{"formula": "MgZn5SSe5", "sg": "Pm", "case": "neutral Se monovacancy (V_Se) (site 3 of 5), relative to the pure elements, supercell of 24 atoms", "xc": "r2SCAN", "defect formation energy [eV]": 4.1}